Q: What does r2SCAN give for a tellurium dopant on a zinc site (Te_{Zn}) in chalcopyrite ZnSnAs2 in I-42d, #122 (1 out of 8)?
A: The lattice parameter a is 5.932 Å, the cell parameter along the c axis is 11.97 Å, the average distance from the impurity site to the 4 nearest atoms is 2.853 Å and the atomic volume change ΔΩ/Ω_0 is 4.090 %.

Task: estimate the HSE06 result for Cd3 S2 Te1 in Imm2, #44.
Answer: lattice parameter a 4.320 Å, unit-cell parameter b 12.97 Å, cell parameter along the c axis 6.088 Å, density 5.149 g/cc, mean distance to the closest neighbouring atom 2.595 Å and closest atom–atom distance 2.553 Å

Task: estimate the r2SCAN result for a tin dopant on an iridium site (Sn_{Ir}) in A15 Cr3Ir (1 out of 8).
Answer: lattice parameter a 4.633 Å, average distance from the impurity site to the 12 nearest atoms 2.665 Å and atomic volume change ΔΩ/Ω_0 1.462 %

Q: What does r2SCAN give for the Co-Ni-Al compound Co4NiAl5 in P4/mmm, #123?
A: The lattice parameter a is 2.818 Å, the cell parameter along the c axis is 14.31 Å, the density is 6.276 g/cc, the mean distance to the closest neighbouring atom is 2.450 Å and the closest atom–atom distance is 2.444 Å.

Q: What does r2SCAN give for YAu3 in Pmmn?
A: The lattice parameter a is 5.015 Å, the unit-cell parameter b is 6.203 Å, the cell parameter along the c axis is 5.102 Å, the density is 14.22 g/cc, the mean distance to the closest neighbouring atom is 2.941 Å and the average distance d_avg from Y to the 12 nearest atoms is 3.045 Å.

Q: What does r2SCAN give for Pd8Al2Sb (palladium aluminum antimonide) in C2/m, #12?
A: The lattice parameter a is 14.15 Å, the unit-cell parameter b is 4.073 Å, the cell parameter along the c axis is 6.187 Å, the density is 10.10 g/cc, the mean distance to the closest neighbouring atom is 2.513 Å and the conventional unit cell angle β is 108.7 deg.

Q: What does r2SCAN give for IrPdNi2Si2 in P4mm?
A: The lattice parameter a is 3.497 Å and the cell parameter along the c axis is 6.053 Å.

Task: estimate the r2SCAN result for a manganese dopant on a ruthenium site (Mn_{Ru}) in YRu2Ga2B (yttrium ruthenium gallium boride) in P4/mmm, #123 (1 out of 8).
Answer: lattice parameter a 4.141 Å, cell parameter along the c axis 5.396 Å, average distance from the impurity site to the 2 nearest atoms 2.005 Å and atomic volume change ΔΩ/Ω_0 -1.095 %

Q: What does PBEsol give for Bi2 Ca1 Cd1 N2 Sr4 in P4/mmm, #123?
A: The lattice parameter a is 5.252 Å, the cell parameter along the c axis is 9.221 Å, the density is 6.196 g/cc, the mean distance to the closest neighbouring atom is 2.659 Å and the average distance d_avg from N to the 6 nearest atoms is 2.520 Å.

Task: estimate the r2SCAN result for a gold dopant on an iron site (Au_{Fe}) in FeGe2 (iron germanide) in I4/mcm, #140 (1 out of 8).
Answer: lattice parameter a 5.970 Å, cell parameter along the c axis 5.025 Å, average distance from the impurity site to the 10 nearest atoms 2.695 Å and atomic volume change ΔΩ/Ω_0 3.881 %

Task: estimate the r2SCAN result for RbK5As2 (rubidium potassium arsenide) in P3m1, #156.
Answer: lattice parameter a 5.816 Å, cell parameter along the c axis 10.40 Å, density 2.348 g/cc, mean distance to the closest neighbouring atom 3.400 Å and closest atom–atom distance 3.358 Å

Task: estimate the r2SCAN result for an arsenic dopant on a germanium site (As_{Ge}) (next to 3 Ge, 5 Mo and 2 Si) in Ge4 Mo3 Si2 in C2/m, #12 (1 out of 12).
Answer: lattice parameter a 8.709 Å, unit-cell parameter b 3.283 Å, cell parameter along the c axis 9.863 Å, average distance from the impurity site to the 10 nearest atoms 2.706 Å and atomic volume change ΔΩ/Ω_0 0.262 %